Computed values

crystal	space group	case	functional	remark	result
hexagonal ZrZnCu	P-6m2	in the unit cell of ZrAuCu	r2SCAN+rVV10	-	resistivity times mean free path, ρλ (in the basal plane) 20.49 10⁻¹⁶ Ω m²; resistivity times mean free path, ρλ (along c) 5.691 10⁻¹⁶ Ω m²
monoclinic Ti5Te	C2/m	-	DFT-r2SCAN	-	lowest optical phonon at the zone centre (negative if imaginary) 116.4 cm⁻¹
MgPtCuIn	F-43m	-	DFT-PBEsol	without LO-TO splitting	highest zone-center phonon frequency 258 cm⁻¹
tetragonal BaSb2O6 (barium metaantimonate)	P4/mmm	(001) biaxial strain, ε∥ = +2%, ε⊥ = 0	vdW-DF-C09	-	density of states within about 0.2 eV of the Fermi level 0.354 states/eV per atom; energy relative to the unstrained cell 10.31 meV/atom; mean in-plane stress, positive in tension 5.118 GPa
Sr2CrNbO6	C2/m	+3% uniaxial strain along [010], other dimensions held	r2SCAN+rVV10	not the ground state	largest spin moment on one atom 2.501 μB
monoclinic V2Au	C2/m	-	MS0	-	volume 14 Å³ per atom
In5NP2As2	R3m	-2.4% biaxial strain in the (0001) plane, other dimensions held	DFT-r2SCAN	-	lowest optical phonon at the zone centre (negative if imaginary) 30.35 cm⁻¹
Mo3Sn	P4/mmm	on the lattice of Ta3Sn	N12	-	density of states within about 0.2 eV of the Fermi level 1.206 states/eV per atom; mean Fermi velocity 3.097 10⁵ m/s
monoclinic PtAu3	C2/m	biaxial ε∥ = -2.4%, (001) plane	DFT-r2SCAN	-	volume 17 Å³ per atom
NiAlGe	F-43m	+1.6% uniaxial strain along [110]	DFT-r2SCAN	-	density 5.976 g/cm³; mean distance to the nearest neighbour 2.419 Å; shortest distance from Ni to its first shell of neighbours 2.418 Å; longest distance from Ni to its first shell of neighbours 2.435 Å; mean transverse strain -0.434 %
tetragonal In7PSb6	I-4m2	-	SevenNet-0 (machine-learned potential)	-	formation energy -0.1 eV per atom
orthorhombic IrPd2Al4	Cmmm	-	DFT-PBEsol	-	formation energy -0.8 eV per atom
tetragonal SrPd2GeP	I4mm	-	PET-OMAD-S (machine-learned potential)	-	formation energy -0.8 eV per atom
TaAu	P4/nmm	4 + 4 superlattice	MACE-MPA-0 (machine-learned potential)	-	volume 18 Å³ per atom
tetragonal ordered Rb0.5K1.5O	P-4m2	-	DFT-PBEsol	-	computed smallest direct gap 1.725 eV
Pb6SSe3Te2	C2/m	-	MS-PBEl	-	computed smallest direct gap 0.544 eV
tetragonal RuPb2	I4/mcm	P = 3 GPa	DFT-r2SCAN	without LO-TO splitting	highest zone-center phonon frequency 186 cm⁻¹
tetragonal ZrScFePd	I4/mmm	-	DFT-r2SCAN	-	volume 17 Å³ per atom
rhombohedral CsYS2	R-3m	-	DFT-r2SCAN	without LO-TO splitting	highest zone-center phonon frequency 273 cm⁻¹
tetragonal TaCoIr2	I-4m2	-	DFT-PBEsol	-	volume 14 Å³ per atom
cubic Sr2FeWO6 (SFWO)	Fm-3m	-	PET-OMat-S (machine-learned potential)	without LO-TO splitting	highest zone-center phonon frequency 770 cm⁻¹
Ga2Al2As3Sb	C2	-3% biaxial strain in the (001) plane, other dimensions held	GFN1-xTB (tight binding)	without LO-TO splitting	highest zone-center phonon frequency 400 cm⁻¹
orthorhombic ordered Si0.5Ge0.5	Amm2	+1.5% [100]/[001] shear strain	PET-MAD-S 1.6 (machine-learned potential)	-	energy relative to the unstrained cell 1.085 meV/atom; shear stress 0.985 GPa
cubic ordered Ti0.5Zr0.5Zn	Fm-3m	-	MACE-MPA-0 (machine-learned potential)	-	shear modulus (Hill average) 37.77 GPa; Young's modulus (Hill average) 100.6 GPa; elastic constant C11 116.0 GPa; elastic constant C12 91.27 GPa; elastic constant C44 76.27 GPa; Poisson's ratio (Hill average) 0.332
Heusler GdPd2In	-	biaxial ε∥ = +2%, (001) plane	DFT-PBEsol	-	density 10.42 g/cm³; mean distance to the nearest neighbour 2.929 Å; shortest distance from In to its first shell of neighbours 2.929 Å; longest distance from In to its first shell of neighbours 2.929 Å; strain normal to the (001) plane -2.552 %
LaYO2	R-3m	at 4.5 GPa	DFT-PBEsol	-	volume 20 Å³ per atom
tetragonal BeZn3S4	P-4m2	-	DFT-PBEsol	-	lowest optical phonon at the zone centre (negative if imaginary) 80.58 cm⁻¹; mean electronic relative permittivity 5.918; long-wavelength refractive index (mean over directions) 2.433; birefringence (extraordinary less ordinary index) 0.015
Ti2CuPd5	I4/mmm	-	CHGNet 0.3.0 (machine-learned potential)	without LO-TO splitting	highest zone-center phonon frequency 186 cm⁻¹
tetragonal Cs2Li4Br5Cl	I-42m	-	DFT (LDA)	-	energy of mixing from CsLi2Br3 and CsLi2Cl3 in the P-4m2 structure -4.022 meV/atom
CsCoS2	Immm	-3.6% uniaxial strain along [001], other dimensions held	DFT-r2SCAN	-	density of states within about 0.2 eV of the Fermi level 0.429 states/eV per atom; spin polarisation near the Fermi level 59.42 %; largest spin moment on one atom 2.499 μB; energy relative to the unstrained cell 3.124 meV/atom; uniaxial stress, positive in tension -0.960 GPa
monoclinic Au2Al2Se3Te	C2	-	DFT (LDA)	-	computed smallest direct gap 0.967 eV
tetragonal CsNaLiTaS4	I-4	P = 2 GPa	SCAN0	-	computed smallest direct gap 4.595 eV